r²SCAN molecular dynamics gives the recoil ejection of F from the surface of F-modified TiN(100) (2.8 F nm⁻² added to the bare surface) (kick along the outward normal to the F atom, which has 1 F-Ti bond to the surface and is outermost, 0.71 nm² cell at 0 K, one trajectory after a recoil of 6.479 eV) (remark: the fragment may still share charge with the slab where its flight was stopped) a force pulling the F back (at 6.9 fs) of 3.23 eV/Å, a force pulling the F back (at 14.91 fs) of 2.38 eV/Å, a force pulling the F back (at 22.7 fs) of 1.66 eV/Å, a force pulling the F back (at 33.47 fs) of 0.83 eV/Å and a force pulling the F back (at 45.47 fs) of 0.46 eV/Å.